Computed values

rev-vdW-DF2 gives BiSeI (space group P-3m1) a ρ of 6.67 g/cm³ and a signed distance to the hull of all other phases (positive above) of -15 meV per atom. Experiment gives BiSeI (Pnma) a density of 7.16 g/cm³ (298 K, X-ray).